Computed values

1. Rb₂CO₃ (P2₁/c, no. 14): DFT-r2SCAN hole mass (at 5° from a) 7.2 m_e, hole mass (along b) 15 m_e
2. ordered Sr₀.₂Ca₀.₈Te (I4/mmm, no. 139): r²SCAN+rVV10 hole mass (in the ab plane) 0.60 m_e, hole mass (along c) 0.65 m_e